{"compound": "orthorhombic Mn₄Ir₂Si", "space_group": "Pmmm", "method": "r2SCAN meta-GGA", "largest local moment [μ_B]": 3.65, "spontaneous magnetization [T]": 0.00, "spin polarization ratio at the Fermi energy (absolute value) [%]": 0.00, "E(lowest non-FM order) − E(FM) [meV per magnetic atom]": -198}
{"compound": "La2VTe5", "space_group": "P4/mmm", "method": "r2SCAN+rVV10", "largest local moment [μ_B]": 2.63, "spontaneous magnetization [T]": 0.00, "spin polarization ratio at the Fermi energy (absolute value) [%]": 0.00, "E(lowest non-FM order) − E(FM) [meV per magnetic atom]": -16}
{"compound": "orthorhombic Mn₅Al₂Si₃", "space_group": "Pmmm", "method": "r2SCAN meta-GGA", "largest local moment [μ_B]": 2.96, "spontaneous magnetization [T]": 0.00, "spin polarization ratio at the Fermi energy (absolute value) [%]": 0.00, "E(lowest non-FM order) − E(FM) [meV per magnetic atom]": -53.4}
{"compound": "monoclinic YCr₂As₃", "space_group": "P2₁/m", "method": "r2SCAN+rVV10", "largest local moment [μ_B]": 2.95, "spontaneous magnetization [T]": 0.00, "spin polarization ratio at the Fermi energy (absolute value) [%]": 11, "E(lowest non-FM order) − E(FM) [meV per magnetic atom]": -66}